Task: estimate the HISS result for DB_N (back bonds to two Si) near the Si(110)/SiO2 interface (nitrided SiO2) (interface 2, 0.2 Å on the Si side, Fermi level at the Si valence-band top, referenced to H2 molecules) (remark: one site in one model; the defect moves or rebonds away from this site; not checked against measurements).
Answer: defect formation energy from the H-passivated site, charge state +1 0.54 eV and defect formation energy from the H-passivated site, charge state 0 1.21 eV